Computed values

VPt2Ag (P4/mmm); r2SCAN; imaginary part of the dielectric constant due to interband transitions at 3 eV 16; imaginary part of the dielectric constant due to interband transitions at 5 eV 6.4
CaAg4Sb2 (R-3m); r2SCAN; imaginary part of the dielectric constant due to interband transitions at 0.5 eV 8.2; imaginary part of the dielectric constant due to interband transitions at 0.75 eV 3.1; imaginary part of the dielectric constant due to interband transitions at 1 eV 1.4; imaginary part of the dielectric constant due to interband transitions at 1.25 eV 3.9; imaginary part of the dielectric constant due to interband transitions at 1.5 eV 8.2; imaginary part of the dielectric constant due to interband transitions at 2 eV 27